| Crystal | Space group | Functional | r2SCAN Boltzmann-transport lattice thermal conductivity κl along the best-conducting direction at room temperature [W m-1 K-1] |
|---|---|---|---|
| tetragonal ordered BeTe0.5S0.5 | I-42d | r2SCAN+rVV10 | 35.41 |